Computed values

According to DFT-r2SCAN, tetragonal Ga<sub>4</sub>Rh<sub>5</sub>Fe (space group P4/mmm) has a compression modulus of 212 GPa.
At the DFT-r2SCAN level, rhombohedral SrBi<sub>2</sub>O<sub>6</sub>Te (space group R3) shows a compression modulus of 31 GPa.
At the DFT-r2SCAN level, SrMg5Ge2 (space group Immm) shows a compression modulus of 46 GPa.
At the r²SCAN+U level, rhombohedral SnCr<sub>2</sub>SrO<sub>6</sub> (space group R3) shows a compression modulus of 170 GPa.
According to DFT-r2SCAN, tetragonal PtPd<sub>2</sub>Ru (space group P4mm) has a compression modulus of 235 GPa.
At the DFT-r2SCAN level, tetragonal AlAu<sub>2</sub>Zr<sub>3</sub> (space group P4/mmm) shows a compression modulus of 127 GPa.
At the r²SCAN+rVV10 level, monoclinic ZrTeS<sub>2</sub> (space group P2<sub>1</sub>/m) shows a compression modulus of 40 GPa.
According to r²SCAN+U, monoclinic Mo<sub>2</sub>Ba<sub>5</sub>O<sub>10</sub> (space group Cc) has a compression modulus of 77 GPa.
At the DFT-r2SCAN level, B4 Co4 Er1 (space group No. 137) shows a compression modulus of 240 GPa.
At the DFT-r2SCAN level, tetragonal CuZrGeAs (space group P4/nmm) shows a compression modulus of 126 GPa.
At the r²SCAN+rVV10 level, hexagonal BiSnCs (space group P6<sub>3</sub>mc) shows a compression modulus of 22 GPa.
According to DFT-r2SCAN, tetragonal AuMoNb<sub>2</sub> (space group P4/mmm) has a compression modulus of 203 GPa.
At the r²SCAN+rVV10 level, hexagonal CaAs (space group P6<sub>3</sub>/mmc) shows a compression modulus of 54 GPa.
At the DFT-r2SCAN level, tetragonal In<sub>3</sub>Hf<sub>2</sub> (space group P4/m) shows a compression modulus of 99 GPa.
According to r²SCAN+rVV10, triclinic C<sub>22</sub>H<sub>24</sub>N<sub>2</sub>O<sub>6</sub> (space group P-1) has a compression modulus of 16 GPa.
At the DFT-r2SCAN level, TaNbS (space group P4/nmm) shows a compression modulus of 86 GPa.
At the r²SCAN+U level, monoclinic nickel cobalt cyclotetraphosphate (NiCoP<sub>4</sub>O<sub>12</sub>) (space group C2/c) shows a compression modulus of 72 GPa.
According to DFT-r2SCAN, Lu3RuO7 (space group Amm2) has a compression modulus of 150 GPa.
At the DFT-r2SCAN level, rhombohedral Pd<sub>7</sub>Sr<sub>3</sub>B<sub>2</sub> (space group R-3m) shows a compression modulus of 99 GPa.
According to DFT-r2SCAN, orthorhombic Pd<sub>2</sub>CaSr<sub>2</sub> (space group Immm) has a compression modulus of 33 GPa.
According to r²SCAN+U+rVV10, CoSeO3·H2O (space group P21/c) has a compression modulus of 34 GPa.
According to DFT-r2SCAN, Hf3Ir5B2 (space group P4/mbm) has a compression modulus of 272 GPa.
At the DFT-r2SCAN level, tetragonal GaInMg<sub>6</sub> (space group P4/mmm) shows a compression modulus of 46 GPa.
At the DFT-r2SCAN level, monoclinic Ni<sub>7</sub>Ge<sub>8</sub> (space group P2/m) shows a compression modulus of 147 GPa.
At the r²SCAN+rVV10 level, monoclinic C<sub>2</sub>H<sub>4</sub>K<sub>2</sub>N<sub>2</sub>O<sub>5</sub> (space group P2<sub>1</sub>/c) shows a compression modulus of 25 GPa.
At the DFT-r2SCAN level, hexagonal Ni<sub>12</sub>Yb<sub>2</sub>P<sub>7</sub> (space group P-6) shows a compression modulus of 179 GPa.
According to DFT-r2SCAN, monoclinic Ag<sub>2</sub>IrBa<sub>4</sub> (space group C2/m) has a compression modulus of 22 GPa.
At the DFT-r2SCAN level, tetragonal Rh<sub>4</sub>GdB<sub>4</sub> (space group P4<sub>2</sub>/nmc) shows a compression modulus of 241 GPa.
According to DFT-r2SCAN, CaCo4Ge6 (space group I-42m) has a compression modulus of 135 GPa.
At the DFT-r2SCAN level, Mg15Zn (space group P-6m2) shows a compression modulus of 41 GPa.
At the DFT-r2SCAN level, monoclinic IrZnBa<sub>3</sub>O<sub>6</sub> (space group C2/c) shows a compression modulus of 98 GPa.
At the DFT-r2SCAN level, B20 GaPt shows a compression modulus of 192 GPa.